CH2N* -> HCN* + H* on γ-TiAl(110) with Al termination by harmonic transition-state theory on RPBE//rev-vdW-DF2 -> log10(k1/s⁻¹), forward step, T = 200 °C 6.1, log10(k1/s⁻¹), forward step, T = 300 °C 7.3, log10(k1/s⁻¹), forward step, T = 400 °C 8.2, log10(k_rev/s⁻¹) at 300 °C, per site at unit coverages 6.3